Compound & Space group & System & Theory & Result \\
\hline
Y2S3 & Pnma & interstitial Li, in the growth that favours it most & r2SCAN with HSE06 band edges & formation energy with Fermi level at valence band top (charge +1) -1.26 eV; formation energy with Fermi level at valence band top (charge 0) 0.17 eV \\
LaZnSbO & No. 129 & O-on-Sb antisite ($\mathrm{O_{Sb}}$), growth conditions most conducive to defect formation & r2SCAN with HSE06 band edges & formation energy with Fermi level at valence band top (charge +1) 1.81 eV; formation energy with Fermi level at valence band top (charge 0) 1.66 eV; formation energy with Fermi level at valence band top (charge -1) 1.67 eV; formation energy with Fermi level at valence band top (charge -2) 2.51 eV; formation energy with Fermi level at valence band top (charge -3) 3.11 eV \\